{"compound": "Au2In", "space_group": "I4/mcm", "system": "(101) surface, 9.1 Å film", "method": "PET-OMat-S (machine-learned potential)", "surface energy [J/m2]": 0.6}
{"compound": "rhombohedral magnesium orthovanadate", "space_group": "R-3m", "system": "Ti substitutional on vanadium, substituted fraction x = 1/4", "method": "optB86b-vdW+U", "net spin moment of the cell [μB]": 1.001, "largest spin moment on one atom [μB]": 0.171}
{"compound": "monoclinic SrCa5Te6 (strontium calcium telluride)", "space_group": "C2/m", "system": "Bi substitutional on Te (site 1 of 2), substituted fraction x = 1/18", "method": "SevenNet-l3i5+D3(BJ) (machine-learned potential)", "substitution energy [eV]": 2.2}
{"compound": "TiMo7", "space_group": "P4/mmm", "method": "SG4", "density of states within about 0.4 eV of the Fermi level [states/eV per atom]": 0.551}